| Formula | Symmetry | Theory | Cross-section at the first peak of the S K edge with a whole hole [Mb] | First peak of the S K edge with a whole hole [eV] | First inflection of the S K edge with a whole hole [eV] | Tallest peak of the S K edge with a whole hole [eV] |
|---|---|---|---|---|---|---|
| Br1 S1 Ti1 | Pmmn | r²SCAN, with a whole hole | 0.128 | 2472.03 | 2470.0 | 2478.5 |